{"compound": "As2Cs5Cu", "space_group": "R-3m, #166", "method": "DFT-PBEsol", "bulk modulus K [GPa]": 17}
{"compound": "Ir2Zn3", "space_group": "P-3m1, #164", "method": "PET-OMat-S (machine-learned potential)", "bulk modulus K [GPa]": 139}